DFT results

We ran HSE06 on the (010) surface plane of orthorhombic Ag2CrGaF8 in Cmmm (11.4 Å thick layer) and found that its IP is 8.12 eV.

We ran HSE06 on the (010) surface plane of monoclinic Ba2CN2I2 in C2/m (7.1 Å thick layer) and found that its IP is 5.57 eV.

When the (100) surface of Na2CN2 in C2/m (11.8 Å film) is calculated with HSE06, the IP is 4.73 eV.

We ran HSE06@PBE on an ultrathin sheet of monoclinic WMoO6 in Pm (2-layer slab) (remark: doubtful) and found that its IP is 9.95 eV.

When an ultrathin sheet of orthorhombic WSTe in Imm2 (2-layer slab) is calculated with HISS, the IP is 5.28 eV.

We ran TM on the (010) surface plane of monoclinic Rb3LaCl6 in C2/m (8.0 Å thick layer) and found that its IP is 6.69 eV.

We ran revTPSS on the (010) surface plane of monoclinic HgSbTeI in Cm (4.2 Å thick layer) and found that its IP is 5.17 eV.

When an ultrathin sheet of rhombohedral La2GeI2 in R-3m (2-layer slab) is calculated with LDA, the IP is 5.10 eV.